Computed values

- MgNiO2 (R-3m), temperature: 300: r²SCAN+U four-phonon contribution to the total scattering rate of heat-carrying phonons at 300 K (BTE, r2SCAN+U) 5.7 %, MFP above which phonons contribute half of κL at 300 K from the Boltzmann transport equation with r²SCAN+U 31.2 nm, enhancement of lattice thermal conductivity by isotopic purification at 300 K (r2SCAN+U) 5.4 %